Formula	Symmetry	Case	Functional	Result
SrRh2B2N	I4/mmm	Ca substituting for Sr, 1 in 5	PBEsol	density of states within about 0.4 eV of the Fermi level 0.294 states/eV per atom
orthorhombic Au4Y3Si4	Immm	-	HSE06	density of states within about 0.4 eV of the Fermi level 0.278 states/eV per atom
Sc6RuCo	I4/mmm	-	PBEsol	density of states within about 0.4 eV of the Fermi level 1.276 states/eV per atom; spin polarisation near the Fermi level 3.49 %; largest spin moment on one atom 0.152 μB
cubic TiMg7H16	Fm-3m	-	PBEsol	density of states within about 0.4 eV of the Fermi level 0.126 states/eV per atom; largest spin moment on one atom 0.728 μB
orthorhombic Rh5Ge2Si	Pbam	point defect In_Si, 1/4 substitution	HSE06	density of states within about 0.4 eV of the Fermi level 0.382 states/eV per atom
tetragonal Rh4CaAs3	P4/mmm	-	SCAN+rVV10	density of states within about 0.4 eV of the Fermi level 0.425 states/eV per atom
hexagonal AlMo2Nb2C3	P63/mmc	point defect Cd_Al, 25% Cd-doped	r2SCAN	density of states within about 0.4 eV of the Fermi level 0.417 states/eV per atom
Zr3Ti3NbN7	Cm	-	BEEF-vdW	density of states within about 0.4 eV of the Fermi level 0.409 states/eV per atom
tetragonal Ir4ZrCaSi4	P4/mmm	point defect Pt_Ir, 1/12 substitution	PBEsol	density of states within about 0.4 eV of the Fermi level 0.311 states/eV per atom
rhombohedral NbHf4C5	R-3m	point defect N_C (site 3 of 3), 1/20 substitution	r2SCAN	density of states within about 0.4 eV of the Fermi level 0.197 states/eV per atom
hexagonal SnNi7	P-6m2	point defect Pt_Ni (site 1 of 3), 1/21 substitution	PBEsol	density of states within about 0.4 eV of the Fermi level 1.438 states/eV per atom; spin polarisation near the Fermi level -32.66 %; net spin moment of the cell 6.404 μB; largest spin moment on one atom 0.578 μB
orthorhombic BiCu3Se4	Pmn21	point defect Cd_Cu (site 1 of 2), 1/12 substitution	r2SCAN	density of states within about 0.4 eV of the Fermi level 0.602 states/eV per atom
D022 Al3Ti	I4/mmm	point defect Zr_Al (site 1 of 2), 1/27 substitution	HSE06	density of states within about 0.4 eV of the Fermi level 0.364 states/eV per atom
monoclinic Ga2Fe7Sc3	C2/m	neutral point defect Vac_Fe (7-fold site), supercell of 36 atoms	r²SCAN+rVV10	density of states within about 0.4 eV of the Fermi level 0.644 states/eV per atom; spin polarisation near the Fermi level -33.90 %; net spin moment of the cell 39 μB; largest spin moment on one atom 2.712 μB
monoclinic WSnSe4	P2/m	-	r²SCAN+rVV10	density of states within about 0.4 eV of the Fermi level 0.423 states/eV per atom
cubic AgIrZrSc	F-43m	-	r²SCAN+SOC	density of states within about 0.4 eV of the Fermi level 0.689 states/eV per atom